We ran Boltzmann equation in r²SCAN+rVV10, with Cd's mass set to 200.6 on CdHg3Te4 [#215] (temperature: 300, mass of: Cd, mass: 200.6) and found that its mean fractional linewidth ⟨Γ/ω⟩ at room temperature from the phonon BTE (r2SCAN, one element assigned a different mass) is 5.96 %, its share of κ_lat due to interband phonon tunnelling at room temperature (r2SCAN, Boltzmann equation, mass substitution on one element) is 12.08 %, its r2SCAN BTE 4ph share of heat-carrying phonon scattering at room temperature with mass substitution on one element is 56.6 % and its mean free path Λ_50 at which the normalized cumulative κ_lat reaches 0.5 (r²SCAN BTE, one element's mass modified, T = 300 K) is 6.6 nm.
When Dy3TlTe2 [#71] (temperature: 300, mass of: Te, mass: 32.0) is calculated with Boltzmann equation in r²SCAN, with Te's mass set to 32, the mean fractional linewidth ⟨Γ/ω⟩ at room temperature from the phonon BTE (r2SCAN, one element assigned a different mass) is 0.50 %, the share of κ_lat due to interband phonon tunnelling at room temperature (r2SCAN, Boltzmann equation, mass substitution on one element) is 0.63 %, the r2SCAN BTE 4ph share of heat-carrying phonon scattering at room temperature with mass substitution on one element is 23.7 % and the mean free path Λ_50 at which the normalized cumulative κ_lat reaches 0.5 (r²SCAN BTE, one element's mass modified, T = 300 K) is 66.0 nm.
We ran Boltzmann equation in r²SCAN, with Sr's mass set to 40.1 on CoCuSr2N2 [#47] (temperature: 300, mass of: Sr, mass: 40.1) and found that its mean fractional linewidth ⟨Γ/ω⟩ at room temperature from the phonon BTE (r2SCAN, one element assigned a different mass) is 0.88 %, its share of κ_lat due to interband phonon tunnelling at room temperature (r2SCAN, Boltzmann equation, mass substitution on one element) is 0.88 %, its r2SCAN BTE 4ph share of heat-carrying phonon scattering at room temperature with mass substitution on one element is 9.8 % and its mean free path Λ_50 at which the normalized cumulative κ_lat reaches 0.5 (r²SCAN BTE, one element's mass modified, T = 300 K) is 32.9 nm.
When HgIn4As4Se [R3m] (temperature: 300, mass of: Hg, mass: 112.4) is calculated with Boltzmann equation in r²SCAN+rVV10, with Hg's mass set to 112.4, the mean fractional linewidth ⟨Γ/ω⟩ at room temperature from the phonon BTE (r2SCAN, one element assigned a different mass) is 3.02 %, the share of κ_lat due to interband phonon tunnelling at room temperature (r2SCAN, Boltzmann equation, mass substitution on one element) is 3.97 %, the r2SCAN BTE 4ph share of heat-carrying phonon scattering at room temperature with mass substitution on one element is 33.7 % and the mean free path Λ_50 at which the normalized cumulative κ_lat reaches 0.5 (r²SCAN BTE, one element's mass modified, T = 300 K) is 27.5 nm.
When Sn2Hg2Sb3P [#5] (temperature: 300, mass of: Hg, mass: 112.4) is calculated with Boltzmann equation in r²SCAN+rVV10, with Hg's mass set to 112.4, the mean fractional linewidth ⟨Γ/ω⟩ at room temperature from the phonon BTE (r2SCAN, one element assigned a different mass) is 3.80 %, the share of κ_lat due to interband phonon tunnelling at room temperature (r2SCAN, Boltzmann equation, mass substitution on one element) is 8.32 %, the r2SCAN BTE 4ph share of heat-carrying phonon scattering at room temperature with mass substitution on one element is 29.9 % and the mean free path Λ_50 at which the normalized cumulative κ_lat reaches 0.5 (r²SCAN BTE, one element's mass modified, T = 300 K) is 9.7 nm.
We ran Boltzmann equation in r²SCAN, with Li's mass set to 1 on Li2MnVP2O8 [#11] (temperature: 300, mass of: Li, mass: 1.0) and found that its mean fractional linewidth ⟨Γ/ω⟩ at room temperature from the phonon BTE (r2SCAN, one element assigned a different mass) is 3.74 %, its share of κ_lat due to interband phonon tunnelling at room temperature (r2SCAN, Boltzmann equation, mass substitution on one element) is 9.59 %, its r2SCAN BTE 4ph share of heat-carrying phonon scattering at room temperature with mass substitution on one element is 9.1 % and its mean free path Λ_50 at which the normalized cumulative κ_lat reaches 0.5 (r²SCAN BTE, one element's mass modified, T = 300 K) is 29.6 nm.
We ran Boltzmann equation in r²SCAN, with F's mass set to 79.9 on EuF2 [#225] (temperature: 300, mass of: F, mass: 79.9) and found that its mean fractional linewidth ⟨Γ/ω⟩ at room temperature from the phonon BTE (r2SCAN, one element assigned a different mass) is 2.07 %, its share of κ_lat due to interband phonon tunnelling at room temperature (r2SCAN, Boltzmann equation, mass substitution on one element) is 3.09 %, its r2SCAN BTE 4ph share of heat-carrying phonon scattering at room temperature with mass substitution on one element is 19.3 % and its mean free path Λ_50 at which the normalized cumulative κ_lat reaches 0.5 (r²SCAN BTE, one element's mass modified, T = 300 K) is 12.5 nm.
When Y3GaSe2 [C2/m] (temperature: 300, grain: 20, mass of: Se, mass: 27.0) is calculated with Boltzmann equation in r²SCAN, with Se's mass set to 27, the mean fractional linewidth ⟨Γ/ω⟩ at room temperature from the phonon BTE (r2SCAN, one element assigned a different mass) is 0.69 %, the r2SCAN BTE 4ph share of heat-carrying phonon scattering at room temperature with mass substitution on one element is 5.7 % and the mean free path Λ_50 at which the normalized cumulative κ_lat reaches 0.5 (r²SCAN BTE, one element's mass modified, T = 300 K) is 61.2 nm.
When AgY5Te4 [#87] (temperature: 300, mass of: Ag, mass: 63.5) is calculated with Boltzmann equation in r²SCAN+rVV10, with Ag's mass set to 63.5, the mean fractional linewidth ⟨Γ/ω⟩ at room temperature from the phonon BTE (r2SCAN, one element assigned a different mass) is 0.95 %, the share of κ_lat due to interband phonon tunnelling at room temperature (r2SCAN, Boltzmann equation, mass substitution on one element) is 2.69 %, the r2SCAN BTE 4ph share of heat-carrying phonon scattering at room temperature with mass substitution on one element is 13.4 % and the mean free path Λ_50 at which the normalized cumulative κ_lat reaches 0.5 (r²SCAN BTE, one element's mass modified, T = 300 K) is 30.9 nm.
We ran Boltzmann equation in r²SCAN+rVV10, with Si's mass set to 128 on Sc2SiS [#141] (temperature: 300, grain: 20, mass of: Si, mass: 128.0) and found that its mean fractional linewidth ⟨Γ/ω⟩ at room temperature from the phonon BTE (r2SCAN, one element assigned a different mass) is 0.51 %, its share of κ_lat due to interband phonon tunnelling at room temperature (r2SCAN, Boltzmann equation, mass substitution on one element) is 0.87 %, its r2SCAN BTE 4ph share of heat-carrying phonon scattering at room temperature with mass substitution on one element is 6.2 % and its mean free path Λ_50 at which the normalized cumulative κ_lat reaches 0.5 (r²SCAN BTE, one element's mass modified, T = 300 K) is 63.3 nm.
When W2NbTaS8 [#25] (temperature: 300, mass of: S, mass: 79.0) is calculated with Boltzmann equation in r²SCAN+rVV10, with S's mass set to 79 (remark: relaxed again to a b axis 9% shorter than its try's), the mean fractional linewidth ⟨Γ/ω⟩ at room temperature from the phonon BTE (r2SCAN, one element assigned a different mass) is 0.38 %, the share of κ_lat due to interband phonon tunnelling at room temperature (r2SCAN, Boltzmann equation, mass substitution on one element) is 0.23 %, the r2SCAN BTE 4ph share of heat-carrying phonon scattering at room temperature with mass substitution on one element is 2.7 % and the mean free path Λ_50 at which the normalized cumulative κ_lat reaches 0.5 (r²SCAN BTE, one element's mass modified, T = 300 K) is 137.9 nm.
When CrYO3 [#62] (temperature: 300, grain: 20, mass of: Y, mass: 20.0) is calculated with Boltzmann equation in r²SCAN, with Y's mass set to 20, the mean fractional linewidth ⟨Γ/ω⟩ at room temperature from the phonon BTE (r2SCAN, one element assigned a different mass) is 1.04 %, the share of κ_lat due to interband phonon tunnelling at room temperature (r2SCAN, Boltzmann equation, mass substitution on one element) is 5.03 %, the r2SCAN BTE 4ph share of heat-carrying phonon scattering at room temperature with mass substitution on one element is 6.7 % and the mean free path Λ_50 at which the normalized cumulative κ_lat reaches 0.5 (r²SCAN BTE, one element's mass modified, T = 300 K) is 33.5 nm.